Computed values

Q: What does r2SCAN give for Pd3Ag4 (space group C2/m, #12)?
A: The volume is 16.6 Å³/atom.

Q: What does r2SCAN give for La2Ag2Si3 (space group Cmcm, #63)?
A: The volume is 21.4 Å³/atom.

Task: estimate the r2SCAN result for Ra2NpO2(PO4)2 (space group C2/m, #12).
Answer: volume 16.5 Å³/atom

Task: estimate the r2SCAN result for ordered Hf0.75Ti0.25Fe2 (space group R3m, #160).
Answer: volume 14.2 Å³/atom